{"compound": "Hf4MoGe3", "space_group": "I4/mcm, #140", "method": "DFT (PBEsol)", "elastic stiffness coefficient c33 [GPa]": 285.9, "elastic stiffness coefficient c44 [GPa]": 45.99, "νH": 0.300, "longitudinal acoustic velocity (polycrystalline average) [km/s]": 4.624, "transverse sound velocity vt of the polycrystalline aggregate [km/s]": 2.471, "elastic Debye temperature θD [K]": 316.4}
{"compound": "In6AlAs6Sb", "space_group": "R3m, #160", "method": "DFT (PBEsol)", "elastic stiffness coefficient c33 [GPa]": 103.9, "elastic stiffness coefficient c44 [GPa]": 23.41, "νH": 0.296, "estimated Vickers hardness (empirical correlation) [GPa]": 3.926}
{"compound": "SrNi4Ga2", "space_group": "I4/mcm, #140", "method": "DFT (PBEsol)", "elastic stiffness coefficient c33 [GPa]": 228.7, "elastic stiffness coefficient c44 [GPa]": 29.83, "νH": 0.372, "longitudinal acoustic velocity (polycrystalline average) [km/s]": 4.707, "transverse sound velocity vt of the polycrystalline aggregate [km/s]": 2.123, "elastic Debye temperature θD [K]": 291.2}
{"compound": "Nb4VGe3", "space_group": "I4/mcm, #140", "method": "DFT (PBEsol)", "elastic stiffness coefficient c33 [GPa]": 353.1, "elastic stiffness coefficient c44 [GPa]": 89.57, "νH": 0.266, "longitudinal acoustic velocity (polycrystalline average) [km/s]": 6.359, "transverse sound velocity vt of the polycrystalline aggregate [km/s]": 3.592, "elastic Debye temperature θD [K]": 475.2}
{"compound": "AgCuAl2Te4", "space_group": "I-42m, #121", "method": "DFT (PBEsol)", "elastic stiffness coefficient c33 [GPa]": 71.60, "elastic stiffness coefficient c44 [GPa]": 27.56, "νH": 0.332, "longitudinal acoustic velocity (polycrystalline average) [km/s]": 3.892, "transverse sound velocity vt of the polycrystalline aggregate [km/s]": 1.953, "elastic Debye temperature θD [K]": 213.9}
{"compound": "Ca2AgGaSe4", "space_group": "I-42m, #121", "method": "DFT (r2SCAN)", "elastic stiffness coefficient c33 [GPa]": 52.54, "elastic stiffness coefficient c44 [GPa]": 3.34, "νH": 0.437, "longitudinal acoustic velocity (polycrystalline average) [km/s]": 3.529, "transverse sound velocity vt of the polycrystalline aggregate [km/s]": 1.178, "elastic Debye temperature θD [K]": 128.4}
{"compound": "SrAu5Zn", "space_group": "I-4m2, #119", "method": "DFT (PBEsol)", "elastic stiffness coefficient c33 [GPa]": 216.9, "elastic stiffness coefficient c44 [GPa]": 26.75, "νH": 0.384, "longitudinal acoustic velocity (polycrystalline average) [km/s]": 3.377, "transverse sound velocity vt of the polycrystalline aggregate [km/s]": 1.468, "elastic Debye temperature θD [K]": 184.2}
{"compound": "Ta3Au2", "space_group": "I4/mmm", "method": "DFT (PBEsol)", "remark": "doubtful: it relaxed to a cell whose proportions differ from the given one's by over 8%", "elastic stiffness coefficient c33 [GPa]": 318.4, "elastic stiffness coefficient c44 [GPa]": 95.68, "νH": 0.342, "longitudinal acoustic velocity (polycrystalline average) [km/s]": 4.202, "transverse sound velocity vt of the polycrystalline aggregate [km/s]": 2.059, "elastic Debye temperature θD [K]": 266.5}
{"compound": "La3RuIn", "space_group": "P63/mmc", "method": "DFT (PBEsol)", "elastic stiffness coefficient c33 [GPa]": 96.06, "elastic stiffness coefficient c44 [GPa]": 24.74, "νH": 0.258, "longitudinal acoustic velocity (polycrystalline average) [km/s]": 3.334, "transverse sound velocity vt of the polycrystalline aggregate [km/s]": 1.904, "elastic Debye temperature θD [K]": 206.1}
{"compound": "Nb3In", "space_group": "P4/mmm, #123", "method": "DFT (r2SCAN)", "elastic stiffness coefficient c33 [GPa]": 193.9, "elastic stiffness coefficient c44 [GPa]": 67.51, "νH": 0.318, "longitudinal acoustic velocity (polycrystalline average) [km/s]": 5.170, "transverse sound velocity vt of the polycrystalline aggregate [km/s]": 2.669, "elastic Debye temperature θD [K]": 334.3}
{"compound": "MgGa2SnAs4", "space_group": "I-42m, #121", "method": "DFT (r2SCAN)", "elastic stiffness coefficient c33 [GPa]": 96.42, "elastic stiffness coefficient c44 [GPa]": 43.12, "νH": 0.272, "longitudinal acoustic velocity (polycrystalline average) [km/s]": 4.713, "transverse sound velocity vt of the polycrystalline aggregate [km/s]": 2.639, "elastic Debye temperature θD [K]": 298.6}
{"compound": "Sc4Zr5", "space_group": "I4/mmm, #139", "method": "DFT (PBEsol)", "elastic stiffness coefficient c33 [GPa]": 103.2, "elastic stiffness coefficient c44 [GPa]": 50.87, "νH": 0.301, "longitudinal acoustic velocity (polycrystalline average) [km/s]": 4.830, "transverse sound velocity vt of the polycrystalline aggregate [km/s]": 2.577, "elastic Debye temperature θD [K]": 303.1}
{"compound": "LaRhPdSi2", "space_group": "I-4m2", "method": "DFT (PBEsol)", "elastic stiffness coefficient c33 [GPa]": 212.1, "elastic stiffness coefficient c44 [GPa]": 89.38, "νH": 0.316, "longitudinal acoustic velocity (polycrystalline average) [km/s]": 5.202, "transverse sound velocity vt of the polycrystalline aggregate [km/s]": 2.700, "elastic Debye temperature θD [K]": 347.5}
{"compound": "MgScIr4Ga2", "space_group": "P4/mmm, #123", "method": "HSE03", "elastic stiffness coefficient c33 [GPa]": 342.6, "elastic stiffness coefficient c44 [GPa]": 121.8, "νH": 0.274}
{"compound": "HfRu6Zn", "space_group": "P-6m2, #187", "method": "DFT (PBEsol)", "elastic stiffness coefficient c33 [GPa]": 438.7, "elastic stiffness coefficient c44 [GPa]": 77.42, "ω_max(Γ) of the simulation cell [cm^-1]": 245.2, "νH": 0.351, "longitudinal acoustic velocity (polycrystalline average) [km/s]": 5.442, "transverse sound velocity vt of the polycrystalline aggregate [km/s]": 2.608}
{"compound": "Pt2AuSn4", "space_group": "R-3m, #166", "method": "DFT (PBEsol)", "elastic stiffness coefficient c33 [GPa]": 205.7, "elastic stiffness coefficient c44 [GPa]": 25.15, "νH": 0.378, "longitudinal acoustic velocity (polycrystalline average) [km/s]": 3.566, "transverse sound velocity vt of the polycrystalline aggregate [km/s]": 1.580, "elastic Debye temperature θD [K]": 190.2}